Calculated properties

Crystal, Space group, Case, Theory, Cleavage energy E_cl [J m-2]
InS2Sb3Te4, No. 1, "nanosheet, 1 monolayer", rVV10, 0.39